Calculated properties

* aqueous [GeF2(OH)4]²⁻, octahedral, singlet: B3LYP-D4/C-PCM with no outer waters minimum Ge–F bond length 1.880 angstrom, d_max(Ge–F) 1.893 angstrom, smallest Ge–O bond length to a hydroxido ligand 1.890 angstrom, largest Ge–O(hydroxido) bond distance 1.905 angstrom